Compound	Space group	System	Functional	Remark	Result
Na2Al2As3	P21/c	+2.4% isotropic strain within the (010) plane	PBEsol	-	strain energy 5.714 meV/atom; mean in-plane normal stress in the tension-positive convention 1.628 GPa
Cu2CdGeTe4	I-4	-4.5% biaxial strain in the (001) plane, other dimensions held	PBEsol	-	strain energy 49.13 meV/atom; mean in-plane normal stress in the tension-positive convention -6.602 GPa
Ti5Al11	P4mm	+1.2% uniaxial deformation along [110]	EAM (force field)	-	strain energy 1.089 meV/atom; uniaxial stress (tension positive) 1.702 GPa
Al5B2P2As5	R3m	+1% isotropic strain within the (0001) plane	MACE-MPA-0 (machine-learned potential)	-	strain energy 1.948 meV/atom; mean in-plane normal stress in the tension-positive convention 1.576 GPa
Ti2FeCo2	Immm	+2% axial strain along [001] at fixed cross-section	PBEsol	doubtful	strain energy 3.258 meV/atom
Hf3Ta2N5	C2/m	+3.6% isotropic strain within the (001) plane	PET-MAD-S 1.6 (machine-learned potential)	-	strain energy 38.80 meV/atom; mean in-plane normal stress in the tension-positive convention 15.18 GPa
Pd2CuIn	P4/mmm	+1% isotropic strain within the (110) plane	PET-OMat-S (machine-learned potential)	-	strain energy 2.048 meV/atom; mean in-plane normal stress in the tension-positive convention 2.074 GPa
Ba3FeTa2O9	P-3m1	-3% biaxial strain in the (0001) plane	CHGNet 0.3.0 (machine-learned potential)	-	strain energy 17.26 meV/atom; mean in-plane normal stress in the tension-positive convention -6.659 GPa
Pd3Ni3Ag2AuSn6	R3	+1% isotropic strain within the (10-10) plane	PET-OMAD-S (machine-learned potential)	-	strain energy 1.680 meV/atom; mean in-plane normal stress in the tension-positive convention 1.540 GPa
TiPt3Al5	Imm2	+1% uniaxial strain along [100]	PET-OMAD-S (machine-learned potential)	-	strain energy 0.563 meV/atom; uniaxial stress (tension positive) 1.083 GPa
Sn4SSe3	C2/m	-1.6% uniaxial strain along [001]	r²SCAN	-	strain energy 1.361 meV/atom; uniaxial stress (tension positive) -0.969 GPa
NaCl3	R-3m	+1% axial strain along [1-100] at fixed cross-section	PET-OMat-S (machine-learned potential)	-	strain energy 0.114 meV/atom; uniaxial stress (tension positive) 0.132 GPa